DFT-PBEsol gives Zn2HfGeO6 (R3, No. 146) a bulk elastic modulus of 212 GPa.
DFT (LDA) gives a freestanding sheet of BiSbSeTe2 (C2/m, No. 12) (2 layers) an ionization potential of 5.2 eV.
DFT (r2SCAN) gives Ga on the Sn site in Ag3Zn3CdSn (Pmm2, No. 25) (1 in 4) (remark: doubtful: it includes the strain energy of another functional's geometry) a ΔE_sub of -0.2 eV.
optB88-vdW predicts that Ta2NbC3 (C2/m, No. 12) has a D(E) averaged from about 0.4 eV below to about 0.4 eV above EF of 0.330 states/eV per atom.
rev-vdW-DF2 gives a freestanding sheet of orthorhombic GeS (2 layers) an average nearest-neighbour interatomic distance of 2.436 angstrom, a vertical distance between the top and bottom atoms of 7.881 angstrom and a mean interlayer spacing ⟨d⟩ of 5.253 angstrom.
LAK predicts that a sheet of MoS2 has a CBM depth below vacuum of 4.4 eV.
HSE06@PBE gives Bi2O2Se (I4/mmm) a theoretical energy gap of 1.2 eV.
DFT-PBE predicts that Si on the N site (site 2 of 3) in B4N3P (Cm, No. 8) (1 in 12) has a ΔE_sub of 4.6 eV.
PET-OMat-S (machine-learned potential) gives Se on the C site in TiMo3C2N2 (P-3m1, No. 164) (1 in 8) a ΔE_sub of 2.5 eV.
DFT-PBE gives Ru2Cu3Al5 (P4/mmm) an a-axis lattice constant of 3.060 angstrom and a length of lattice vector c of 14.40 angstrom.
MACE-MPA-0+D3(BJ) (machine-learned potential) predicts that Li4TaNb3O12 (R3, No. 146) has a vt (polycrystal) of 3.508 km s⁻¹ and a θD^el of 526.2 K.
PBE+D3 gives hexagonal CdS (remark: doubtful: it includes the strain energy of another functional's geometry) a formation energy of -0.7 eV/atom. Experimentally, it has a formation enthalpy of -162 kJ/mol (298 K).